DFT results

4H(b)-tantalum(IV) selenide, vanadium at the tantalum position (site 2 of 2), V doping level: 6.25% by r2SCAN+D3(BJ)-ATM (remark: doubtful) => net μ_spin per cell 5.765 μ_B
BaPd3Ga4 (space group P4/mmm), neutral Ga vacancy, 32-atom cell, from the pure elements by SOGGA (remark: doubtful: it includes the strain energy of another functional's geometry) => E_f 1.79 eV
W3IrPtAl3 intermetallic (space group P3, No. 143) by r2SCAN => ΔE_f -0.14 eV atom⁻¹
full-Heusler AuBa2Sb by r2SCAN+D4 => cell volume per atom 34.9 Å3/atom
HfMnInS3 (space group Cmcm), neutral Mn vacancy, 36-atom cell, from the pure elements by r2SCAN+rVV10 (remark: not the ground state; doubtful: it includes the strain energy of another functional's geometry) => E_f 0.20 eV
GaIn7Se6S2 (space group P1, No. 1), neutral vacant selenium site (VSe) (site 3 of 6), 32-atom supercell, referenced to the pure elements by HSE06+D3(BJ) (remark: doubtful: it includes the strain energy of another functional's geometry) => E_f 2.79 eV
CrAl2 intermetallic (space group I41/amd, No. 141), (001) surface plane, 5.8 Å thin film by LDA => vacuum work function 4.52 eV
BaSrTiSe4 (barium strontium titanium selenide) (space group P21/m, No. 11), neutral vacant barium site (VBa), 28-atom supercell, referenced to the pure elements by r2SCAN => E_f 7.40 eV
Al2GeS (space group I-42d), (110) surface, 5.9 Å film by r2SCAN => theoretical bandgap 0.00 eV
(100) BiAl2SbO8 surface (space group Cmmm, No. 65), 9.6 Å thin film by r2SCAN+rVV10 => vacuum work function 7.08 eV
WPd3 intermetallic (space group I4/mmm, No. 139), (100) surface plane, 7.7 Å thin film by r2SCAN => mean nearest-neighbor separation 2.607 Å, separation of the film's two opposite outermost atomic planes 5.863 Å, shortest interatomic contact 2.570 Å
ZrTi2Sn2Se10 (zirconium titanium tin selenide), neutral vacant selenium site (VSe) (next to 1 Sn and 2 Ti) in a sheet, calculated in a cell of 30 atoms by HSEsol (remark: doubtful: the run may have ended in a false, metastable or unconverged electronic or spin state) => vacuum work function 5.22 eV
Ti2FeIr intermetallic (space group P4/mmm, No. 123), manganese at the iron position (MnFe), substitution level 1/8 by PBEsol => lattice constant a 2.984 Å, unit cell dimension c 6.098 Å, doped-site bond distance d_avg, averaged over the 8 nearest neighbours 2.543 Å, ΔV_atom/V_atom -0.081 %
L12 Pt3Ti, tungsten at the titanium position (WTi), substitution level 1/8 by r2SCAN-L (remark: doubtful) => electronic density of states near the Fermi level (within about 0.4 eV) 0.940 states/eV per atom
NbCo5 (space group Cmmm), (100) surface, 5.3 Å film by PBEsol => magnetic moment 1.00 μB per atom
Co3Si (cobalt silicide) (space group P63/mmc, No. 194), tungsten at the silicon position (WSi), substitution level 1/6 by HSE06 => electronic density of states near the Fermi level (within about 0.4 eV) 0.521 states/eV per atom